| Formula | Symmetry | Functional | Remark | Formation energy per atom [eV/atom] |
|---|---|---|---|---|
| CaIn₄As₂ | C2/m | PET-OMat-S (machine-learned potential) | - | -0.27 |
| InSiTe₃ | P-31m | vdW-DF-C09 | doubtful: it includes the strain energy of another functional's geometry | -0.19 |
| Ca2RuCoSn4 | Amm2 | PBEsol | - | -0.44 |
| Cu₂Co₂In₃Sn | Pmm2 | LDA | doubtful: it includes the strain energy of another functional's geometry | 0.16 |
| PdNiGe | P4/nmm | RPA@r²SCAN | - | -0.44 |
| Co5Hg | Cmmm | mBEEF | doubtful: it includes the strain energy of another functional's geometry | 0.14 |
| AgAl₃ | P6₃/mmc | PET-MAD-S 1.6 (machine-learned potential) | - | 0.20 |
| M'-type GdTaO₄ | - | PBEsol | - | -3.31 |
| Sr₂In₆Pb | P-3m1 | PBEsol | - | -0.32 |
| ZrSn₃S₆Te₂ | P3m1 | HSE06+D3(BJ) | doubtful: it includes the strain energy of another functional's geometry | -0.70 |
| AsSeCl | P2₁/m | MACE-MPA-0+D3(BJ) (machine-learned potential) | - | -0.46 |
| Sn₂Ge₁₁Si | R3m | PBEsol | - | 0.05 |